Relaxed structures from a DFT study of Bi at the Σ17 (530)[001] symmetric tilt grain boundary in bcc Mo

They can include metastable forms and reference structures, such as a clean host or a free molecule. Learned potentials proposed many of the starting structures, and made any amorphous part.

A slab (1 Bi and 144 Mo atoms), relaxed in r2SCAN with the first 24 atoms held:
145
Lattice="9.4523 0 0 4.7262 9.186 0 0 0 38.2" pbc="T T F"
Mo 6.023 6.921 17.161
Mo 9.173 6.921 17.161
Mo 12.324 6.921 17.161
Mo 4.504 4.785 17.497
Mo 7.655 4.785 17.497
Mo 10.805 4.785 17.497
Mo 2.467 2.535 18.453
Mo 5.617 2.535 18.453
Mo 8.768 2.535 18.453
Mo 0.922 0.34 18.576
Mo 4.073 0.34 18.576
Mo 7.224 0.34 18.576
Mo 3.309 4.919 19.626
Mo 6.46 4.919 19.626
Mo 9.611 4.919 19.626
Mo 4.865 7.111 19.786
Mo 8.016 7.111 19.786
Mo 11.166 7.111 19.786
Mo 2.136 0.156 20.697
Mo 5.287 0.156 20.697
Mo 8.438 0.156 20.697
Mo 3.657 2.296 21.05
Mo 6.808 2.296 21.05
Mo 9.958 2.296 21.05
Mo 4.354 4.057 6.492
Mo 7.504 4.056 6.492
Mo 10.655 4.056 6.492
Mo 2.773 2.099 6.912
Mo 5.924 2.099 6.912
Mo 9.075 2.099 6.912
Mo 5.922 9.105 7.471
Mo 9.073 9.106 7.471
Mo 12.224 9.106 7.471
Mo 4.345 6.977 7.934
Mo 7.496 6.977 7.934
Mo 10.647 6.977 7.934
Mo 2.772 4.776 8.416
Mo 5.923 4.776 8.416
Mo 9.074 4.776 8.416
Mo 4.348 2.584 9.036
Mo 7.499 2.584 9.036
Mo 10.65 2.584 9.036
Mo 2.77 0.431 9.54
Mo 5.92 0.431 9.54
Mo 9.071 0.431 9.54
Mo 5.922 7.446 10.055
Mo 9.073 7.446 10.055
Mo 12.223 7.446 10.055
Mo 4.35 5.3 10.603
Mo 7.501 5.3 10.603
Mo 10.652 5.3 10.603
Mo 2.771 3.143 11.171
Mo 5.921 3.143 11.171
Mo 9.072 3.143 11.171
Mo 1.195 0.973 11.714
Mo 4.346 0.973 11.714
Mo 7.496 0.973 11.714
Mo 4.346 8.008 12.229
Mo 7.497 8.008 12.229
Mo 10.647 8.008 12.229
Mo 5.926 5.856 12.777
Mo 9.076 5.856 12.777
Mo 12.227 5.856 12.777
Mo 4.348 3.684 13.319
Mo 7.499 3.684 13.319
Mo 10.65 3.684 13.319
Mo 2.765 1.528 13.871
Mo 5.916 1.528 13.871
Mo 9.067 1.528 13.872
Mo 5.919 8.548 14.402
Mo 9.069 8.547 14.402
Mo 12.22 8.548 14.402
Mo 4.373 6.405 14.927
Mo 7.523 6.405 14.927
Mo 10.674 6.405 14.927
Mo 2.802 4.208 15.453
Mo 5.952 4.208 15.453
Mo 9.103 4.208 15.453
Mo 1.131 2.083 16.062
Mo 4.282 2.083 16.062
Mo 7.433 2.083 16.062
Mo 7.426 9.074 16.515
Mo 10.577 9.074 16.515
Mo 13.727 9.074 16.515
Mo 5.074 4.444 21.68
Mo 8.224 4.443 21.68
Mo 11.375 4.444 21.68
Mo 3.504 6.642 22.147
Mo 6.654 6.642 22.146
Mo 9.805 6.641 22.148
Mo 5.165 8.769 22.747
Mo 8.315 8.767 22.746
Mo 11.467 8.767 22.746
Mo 2.011 1.777 23.275
Mo 5.163 1.778 23.276
Mo 8.314 1.777 23.276
Mo 3.559 3.923 23.799
Mo 6.713 3.923 23.8
Mo 9.862 3.921 23.801
Mo 5.134 6.088 24.33
Mo 8.285 6.086 24.332
Mo 11.435 6.087 24.331
Mo 6.716 8.244 24.886
Mo 9.867 8.242 24.882
Mo 13.018 8.244 24.886
Mo 3.566 1.227 25.421
Mo 6.719 1.227 25.422
Mo 9.868 1.23 25.429
Mo 1.987 3.385 25.974
Mo 5.138 3.39 25.97
Mo 8.29 3.386 25.973
Mo 3.562 5.54 26.492
Mo 6.714 5.54 26.491
Mo 9.865 5.53 26.491
Mo 5.137 7.709 27.041
Mo 8.288 7.701 27.038
Mo 11.438 7.701 27.037
Mo 1.997 0.682 27.597
Mo 5.142 0.668 27.579
Mo 8.288 0.681 27.596
Mo 3.577 2.825 28.124
Mo 6.7 2.824 28.124
Mo 9.864 2.825 28.151
Mo 5.138 5.008 28.669
Mo 8.287 4.982 28.677
Mo 11.439 4.982 28.676
Mo 9.868 7.126 29.17
Mo 6.719 7.153 29.182
Mo 13.013 7.15 29.182
Mo 3.579 0.146 29.78
Mo 6.698 0.146 29.781
Mo 0.413 0.153 29.784
Mo 5.139 2.362 30.217
Mo 2.051 2.331 30.279
Mo 8.229 2.33 30.279
Mo 3.558 4.497 30.738
Mo 6.719 4.496 30.74
Mo 9.861 4.466 30.819
Mo 8.311 6.632 31.283
Mo 11.422 6.636 31.287
Mo 5.14 6.668 31.28
Mo 9.868 8.579 31.728
Mo 6.712 8.722 31.702
Mo 13.025 8.715 31.704
Bi 9.862 1.909 32.642

A slab (1 Bi and 143 Mo atoms), relaxed in r2SCAN with the first 24 atoms held:
144
Lattice="9.4523 0 0 4.7262 9.186 0 0 0 38.2" pbc="T T F"
Mo 6.023 6.921 17.161
Mo 9.173 6.921 17.161
Mo 12.324 6.921 17.161
Mo 4.504 4.785 17.497
Mo 7.655 4.785 17.497
Mo 10.805 4.785 17.497
Mo 2.467 2.535 18.453
Mo 5.617 2.535 18.453
Mo 8.768 2.535 18.453
Mo 0.922 0.34 18.576
Mo 4.073 0.34 18.576
Mo 7.224 0.34 18.576
Mo 3.309 4.919 19.626
Mo 6.46 4.919 19.626
Mo 9.611 4.919 19.626
Mo 4.865 7.111 19.786
Mo 8.016 7.111 19.786
Mo 11.166 7.111 19.786
Mo 2.136 0.156 20.697
Mo 5.287 0.156 20.697
Mo 8.438 0.156 20.697
Mo 3.657 2.296 21.05
Mo 6.808 2.296 21.05
Mo 9.958 2.296 21.05
Mo 4.355 4.059 6.492
Mo 7.506 4.059 6.492
Mo 10.657 4.058 6.492
Mo 2.775 2.102 6.912
Mo 5.925 2.102 6.912
Mo 9.076 2.102 6.912
Mo 5.924 9.108 7.471
Mo 9.074 9.108 7.471
Mo 12.225 9.108 7.471
Mo 4.347 6.98 7.934
Mo 7.497 6.98 7.934
Mo 10.648 6.98 7.934
Mo 2.774 4.779 8.416
Mo 5.924 4.779 8.416
Mo 9.075 4.779 8.416
Mo 4.35 2.587 9.037
Mo 7.501 2.587 9.037
Mo 10.651 2.587 9.037
Mo 2.771 0.434 9.54
Mo 5.922 0.434 9.54
Mo 9.072 0.434 9.54
Mo 5.923 7.448 10.055
Mo 9.074 7.448 10.055
Mo 12.225 7.448 10.055
Mo 4.351 5.303 10.603
Mo 7.502 5.302 10.603
Mo 10.653 5.303 10.603
Mo 2.772 3.145 11.171
Mo 5.922 3.145 11.171
Mo 9.073 3.145 11.171
Mo 1.196 0.975 11.714
Mo 4.347 0.975 11.714
Mo 7.498 0.975 11.714
Mo 4.347 8.01 12.229
Mo 7.498 8.01 12.23
Mo 10.648 8.01 12.23
Mo 5.926 5.857 12.777
Mo 9.077 5.857 12.777
Mo 12.228 5.857 12.777
Mo 4.349 3.685 13.319
Mo 7.5 3.685 13.319
Mo 10.65 3.685 13.319
Mo 2.766 1.53 13.872
Mo 5.917 1.53 13.872
Mo 9.068 1.529 13.872
Mo 5.919 8.549 14.403
Mo 9.07 8.548 14.402
Mo 12.221 8.548 14.402
Mo 4.373 6.406 14.927
Mo 7.524 6.406 14.927
Mo 10.675 6.406 14.927
Mo 2.802 4.208 15.453
Mo 5.952 4.208 15.453
Mo 9.103 4.208 15.453
Mo 1.131 2.083 16.062
Mo 4.282 2.083 16.062
Mo 7.433 2.083 16.062
Mo 7.426 9.075 16.515
Mo 10.576 9.075 16.515
Mo 13.727 9.074 16.516
Mo 5.071 4.441 21.679
Mo 8.222 4.442 21.679
Mo 11.373 4.441 21.68
Mo 9.803 6.641 22.146
Mo 3.501 6.64 22.152
Mo 6.652 6.64 22.152
Mo 5.162 8.762 22.741
Mo 8.312 8.767 22.747
Mo 11.464 8.768 22.746
Mo 2.008 1.774 23.279
Mo 5.159 1.775 23.279
Mo 8.312 1.774 23.279
Mo 3.558 3.916 23.799
Mo 6.709 3.917 23.799
Mo 9.859 3.924 23.798
Mo 5.129 6.082 24.329
Mo 8.28 6.083 24.33
Mo 11.429 6.084 24.331
Mo 6.711 8.241 24.889
Mo 9.862 8.236 24.885
Mo 13.012 8.24 24.889
Mo 3.563 1.225 25.434
Mo 6.713 1.225 25.432
Mo 9.863 1.228 25.417
Mo 1.983 3.378 25.967
Mo 5.132 3.379 25.975
Mo 8.281 3.379 25.969
Mo 3.558 5.529 26.489
Mo 6.706 5.529 26.488
Mo 9.858 5.539 26.507
Mo 5.13 7.7 27.035
Mo 8.285 7.696 27.036
Mo 11.43 7.698 27.038
Mo 1.979 0.67 27.586
Mo 5.135 0.665 27.584
Mo 8.291 0.667 27.585
Mo 9.857 2.82 28.145
Mo 3.56 2.823 28.155
Mo 6.702 2.822 28.154
Mo 5.127 4.979 28.674
Mo 8.275 4.986 28.656
Mo 11.433 4.985 28.656
Mo 6.705 7.132 29.175
Mo 13.01 7.134 29.176
Mo 9.856 7.176 29.213
Mo 0.403 0.148 29.803
Mo 3.534 0.152 29.751
Mo 6.728 0.155 29.754
Mo 5.128 2.293 30.265
Mo 1.963 2.381 30.255
Mo 8.3 2.38 30.257
Mo 9.851 4.435 30.756
Mo 3.561 4.474 30.767
Mo 6.698 4.476 30.767
Mo 8.257 6.603 31.206
Mo 11.455 6.609 31.2
Mo 5.131 6.667 31.255
Mo 6.704 8.661 31.717
Mo 13.01 8.663 31.72
Bi 9.856 8.989 32.303

A slab (1 Bi and 144 Mo atoms), relaxed in r2SCAN with the first 24 atoms held:
145
Lattice="9.4523 0 0 4.7262 9.186 0 0 0 38.2" pbc="T T F"
Mo 6.023 6.921 17.161
Mo 9.173 6.921 17.161
Mo 12.324 6.921 17.161
Mo 4.504 4.785 17.497
Mo 7.655 4.785 17.497
Mo 10.805 4.785 17.497
Mo 2.467 2.535 18.453
Mo 5.617 2.535 18.453
Mo 8.768 2.535 18.453
Mo 0.922 0.34 18.576
Mo 4.073 0.34 18.576
Mo 7.224 0.34 18.576
Mo 3.309 4.919 19.626
Mo 6.46 4.919 19.626
Mo 9.611 4.919 19.626
Mo 4.865 7.111 19.786
Mo 8.016 7.111 19.786
Mo 11.166 7.111 19.786
Mo 2.136 0.156 20.697
Mo 5.287 0.156 20.697
Mo 8.438 0.156 20.697
Mo 3.657 2.296 21.05
Mo 6.808 2.296 21.05
Mo 9.958 2.296 21.05
Mo 4.354 4.069 6.492
Mo 7.505 4.07 6.492
Mo 10.655 4.07 6.492
Mo 2.774 2.112 6.912
Mo 5.924 2.112 6.912
Mo 9.075 2.112 6.912
Mo 5.923 9.118 7.471
Mo 9.073 9.118 7.471
Mo 12.224 9.118 7.471
Mo 4.345 6.989 7.934
Mo 7.496 6.989 7.934
Mo 10.647 6.989 7.934
Mo 2.772 4.789 8.416
Mo 5.923 4.789 8.416
Mo 9.074 4.789 8.416
Mo 4.349 2.596 9.036
Mo 7.5 2.596 9.036
Mo 10.65 2.596 9.036
Mo 2.77 0.443 9.539
Mo 5.921 0.443 9.54
Mo 9.072 0.443 9.54
Mo 5.922 7.457 10.055
Mo 9.073 7.457 10.055
Mo 12.224 7.457 10.055
Mo 4.35 5.311 10.603
Mo 7.501 5.311 10.603
Mo 10.652 5.311 10.603
Mo 2.771 3.153 11.171
Mo 5.922 3.153 11.171
Mo 9.072 3.153 11.171
Mo 1.195 0.982 11.714
Mo 4.346 0.982 11.714
Mo 7.497 0.982 11.714
Mo 4.346 8.017 12.229
Mo 7.497 8.017 12.229
Mo 10.648 8.017 12.229
Mo 5.926 5.864 12.776
Mo 9.076 5.864 12.776
Mo 12.227 5.864 12.776
Mo 4.348 3.691 13.319
Mo 7.499 3.691 13.319
Mo 10.65 3.691 13.319
Mo 2.765 1.535 13.871
Mo 5.916 1.535 13.871
Mo 9.067 1.535 13.872
Mo 5.919 8.553 14.402
Mo 9.069 8.553 14.402
Mo 12.22 8.553 14.402
Mo 4.373 6.41 14.928
Mo 7.524 6.41 14.927
Mo 10.674 6.41 14.928
Mo 2.802 4.212 15.452
Mo 5.952 4.212 15.452
Mo 9.103 4.212 15.452
Mo 1.13 2.086 16.062
Mo 4.281 2.086 16.062
Mo 7.432 2.086 16.062
Mo 7.426 9.077 16.515
Mo 10.576 9.077 16.515
Mo 13.727 9.077 16.515
Mo 5.073 4.442 21.681
Mo 8.223 4.441 21.681
Mo 11.375 4.441 21.682
Mo 3.503 6.639 22.148
Mo 6.653 6.64 22.146
Mo 9.803 6.639 22.148
Mo 5.164 8.765 22.747
Mo 8.315 8.765 22.747
Mo 11.466 8.764 22.747
Mo 2.01 1.771 23.277
Mo 5.16 1.77 23.276
Mo 8.312 1.77 23.276
Mo 3.558 3.916 23.804
Mo 6.71 3.917 23.802
Mo 9.863 3.916 23.803
Mo 5.131 6.082 24.331
Mo 8.286 6.081 24.331
Mo 11.435 6.08 24.333
Mo 6.715 8.234 24.887
Mo 9.868 8.234 24.886
Mo 13.016 8.234 24.886
Mo 3.565 1.22 25.427
Mo 6.716 1.22 25.427
Mo 9.868 1.222 25.428
Mo 1.986 3.372 25.98
Mo 5.135 3.37 25.969
Mo 8.29 3.37 25.97
Mo 3.559 5.524 26.496
Mo 6.712 5.523 26.497
Mo 9.864 5.523 26.495
Mo 5.135 7.702 27.032
Mo 8.289 7.702 27.032
Mo 11.438 7.691 27.039
Mo 1.99 0.67 27.607
Mo 5.141 0.662 27.598
Mo 8.29 0.662 27.597
Mo 6.713 2.804 28.145
Mo 3.568 2.812 28.154
Mo 9.86 2.811 28.155
Mo 5.147 4.993 28.642
Mo 8.275 4.99 28.641
Mo 11.438 4.975 28.672
Mo 6.716 7.146 29.173
Mo 9.864 7.129 29.181
Mo 13.017 7.13 29.181
Mo 0.413 0.143 29.787
Mo 3.562 0.146 29.788
Mo 6.713 0.126 29.782
Mo 1.983 2.309 30.342
Mo 5.137 2.33 30.259
Mo 8.285 2.328 30.26
Mo 3.625 4.464 30.742
Mo 6.713 4.487 30.7
Mo 9.796 4.466 30.744
Mo 5.138 6.666 31.299
Mo 8.29 6.666 31.299
Mo 11.44 6.639 31.357
Mo 9.87 8.593 31.731
Mo 13.019 8.594 31.732
Mo 6.716 8.651 31.711
Bi 11.44 3.938 32.97

A slab (1 Bi and 143 Mo atoms), relaxed in r2SCAN with the first 24 atoms held:
144
Lattice="9.4523 0 0 4.7262 9.186 0 0 0 38.2" pbc="T T F"
Mo 6.023 6.921 17.161
Mo 9.173 6.921 17.161
Mo 12.324 6.921 17.161
Mo 4.504 4.785 17.497
Mo 7.655 4.785 17.497
Mo 10.805 4.785 17.497
Mo 2.467 2.535 18.453
Mo 5.617 2.535 18.453
Mo 8.768 2.535 18.453
Mo 0.922 0.34 18.576
Mo 4.073 0.34 18.576
Mo 7.224 0.34 18.576
Mo 3.309 4.919 19.626
Mo 6.46 4.919 19.626
Mo 9.611 4.919 19.626
Mo 4.865 7.111 19.786
Mo 8.016 7.111 19.786
Mo 11.166 7.111 19.786
Mo 2.136 0.156 20.697
Mo 5.287 0.156 20.697
Mo 8.438 0.156 20.697
Mo 3.657 2.296 21.05
Mo 6.808 2.296 21.05
Mo 9.958 2.296 21.05
Mo 4.354 4.054 6.492
Mo 7.504 4.054 6.493
Mo 10.655 4.054 6.492
Mo 2.773 2.097 6.912
Mo 5.924 2.097 6.912
Mo 9.074 2.097 6.912
Mo 5.922 9.104 7.471
Mo 9.073 9.104 7.471
Mo 12.224 9.104 7.471
Mo 4.345 6.975 7.934
Mo 7.495 6.975 7.934
Mo 10.647 6.975 7.934
Mo 2.772 4.774 8.416
Mo 5.923 4.774 8.415
Mo 9.074 4.774 8.415
Mo 4.348 2.582 9.036
Mo 7.499 2.582 9.036
Mo 10.65 2.582 9.037
Mo 2.769 0.429 9.54
Mo 5.92 0.429 9.54
Mo 9.071 0.429 9.54
Mo 5.922 7.444 10.055
Mo 9.073 7.444 10.055
Mo 12.223 7.444 10.055
Mo 4.35 5.298 10.603
Mo 7.501 5.298 10.603
Mo 10.652 5.298 10.603
Mo 2.771 3.141 11.171
Mo 5.921 3.141 11.171
Mo 9.072 3.141 11.171
Mo 1.195 0.971 11.715
Mo 4.346 0.971 11.714
Mo 7.496 0.971 11.714
Mo 4.346 8.007 12.229
Mo 7.497 8.007 12.23
Mo 10.647 8.007 12.229
Mo 5.925 5.854 12.777
Mo 9.076 5.854 12.777
Mo 12.227 5.854 12.777
Mo 4.348 3.683 13.319
Mo 7.499 3.683 13.319
Mo 10.65 3.683 13.319
Mo 2.765 1.527 13.872
Mo 5.916 1.527 13.872
Mo 9.067 1.527 13.872
Mo 5.918 8.547 14.403
Mo 9.069 8.546 14.402
Mo 12.22 8.547 14.403
Mo 4.372 6.404 14.927
Mo 7.523 6.404 14.927
Mo 10.674 6.404 14.927
Mo 2.802 4.207 15.453
Mo 5.952 4.207 15.453
Mo 9.103 4.207 15.453
Mo 1.131 2.083 16.062
Mo 4.281 2.082 16.062
Mo 7.432 2.082 16.062
Mo 7.425 9.074 16.515
Mo 10.577 9.074 16.516
Mo 13.727 9.073 16.516
Mo 5.074 4.446 21.684
Mo 8.225 4.447 21.681
Mo 11.375 4.445 21.684
Mo 3.505 6.637 22.14
Mo 6.656 6.641 22.151
Mo 9.808 6.642 22.151
Mo 5.165 8.765 22.747
Mo 8.316 8.767 22.747
Mo 11.468 8.764 22.746
Mo 2.013 1.775 23.276
Mo 5.162 1.776 23.274
Mo 8.314 1.782 23.273
Mo 3.562 3.92 23.803
Mo 6.713 3.922 23.803
Mo 9.864 3.921 23.803
Mo 5.137 6.085 24.338
Mo 8.287 6.086 24.332
Mo 11.437 6.085 24.337
Mo 6.721 8.24 24.894
Mo 9.865 8.24 24.893
Mo 13.018 8.237 24.865
Mo 3.568 1.225 25.423
Mo 6.718 1.223 25.42
Mo 9.868 1.221 25.421
Mo 1.987 3.382 25.974
Mo 5.139 3.383 25.975
Mo 8.289 3.399 25.978
Mo 3.563 5.531 26.496
Mo 6.716 5.54 26.506
Mo 9.862 5.539 26.505
Mo 5.143 7.689 27.032
Mo 8.29 7.695 27.04
Mo 11.436 7.691 27.034
Mo 8.295 0.673 27.539
Mo 2.003 0.684 27.594
Mo 5.138 0.686 27.593
Mo 3.564 2.816 28.148
Mo 6.728 2.822 28.134
Mo 9.857 2.824 28.134
Mo 5.143 4.971 28.686
Mo 8.29 5.011 28.689
Mo 11.436 4.97 28.685
Mo 13.016 7.119 29.186
Mo 6.708 7.174 29.214
Mo 9.878 7.173 29.214
Mo 0.387 0.164 29.701
Mo 6.743 0.168 29.703
Mo 3.566 0.116 29.785
Mo 2.014 2.314 30.314
Mo 5.121 2.317 30.315
Mo 8.294 2.341 30.284
Mo 6.707 4.42 30.704
Mo 9.874 4.415 30.703
Mo 3.566 4.47 30.758
Mo 5.12 6.674 31.292
Mo 11.468 6.677 31.288
Mo 13.021 8.589 31.723
Mo 6.465 8.999 31.67
Mo 10.116 9.007 31.67
Bi 8.294 6.654 31.956
